DFT results

Task: estimate the HSE06 result for Zn_Si in zinc blende Si0.5Ge0.5 (F-43m) (an ordered alloy, charge 0, spin 1, about C3v symmetry, nucleus: Zn with 4 Ge at 2.37 to 2.46 Å, part of the defect, 2.46 Å from the atom with the most spin) (remark: probably depends on the cell's size; rough, as it's sensitive to the k-mesh; the isotropic part lacks core polarization).
Answer: principal ⁶⁷Zn hyperfine value (smallest in size) -8.21 MHz, principal ⁶⁷Zn hyperfine value (middle in size) -8.21 MHz and principal ⁶⁷Zn hyperfine value (largest in size) -18.7 MHz

Q: What does HSE06 give for Cr on Zn's site in wurtzite ZnO (P63mc) (charge +1, spin 3/2, about Cs symmetry, nucleus: Zn with 4 O at 1.95 to 2.03 Å, 3.29 Å from the atom with the most spin, mean of 2 alike) (remark: the isotropic part lacks core polarization)?
A: The principal ⁶⁷Zn hyperfine value (smallest in size) is 2.24 MHz, the principal ⁶⁷Zn hyperfine value (middle in size) is 2.33 MHz and the principal ⁶⁷Zn hyperfine value (largest in size) is 2.87 MHz.